Calculated properties

| Crystal | Case | Theory | Remark | Arithmetic mean of the unsigned ⁷¹Ga quadrupole couplings C_Q (eQV_zz/h) at 11 such gallium sites [MHz] | Absolute ⁷¹Ga C_Q (lowest of 11 sites where that metal is Ga) [MHz] | ⁷¹Ga QCC magnitude (C_Q), max. of 11 sites where the metal is Ga [MHz] | 1σ site-to-site scatter of the unsigned ⁷¹Ga quadrupole coupling C_Q (e²qQ/h) for 11 sites where the atom in question is Ga [MHz] |
|---|---|---|---|---|---|---|---|
| amorphous InGaZnO4 of low density (5.24 g/cm³) | metal with a share of the trapped electrons at interstitial H (charge -1; with two electrons trapped on metals) | LAK on r²SCAN geometries | such values missed their lab check; a learned potential made the glass; most sites include a lasting rearrangement of the glass; most sites are probably less stable than at charge +1 | 23.1 | 12.5 | 35.7 | 8.3 |